When a 2D sheet of BiSbSe3 (biaxial in-plane strain ε = +1.2%) is calculated with HSE06 hybrid DFT (remark: doubtful), the electron affinity is 5.20 eV.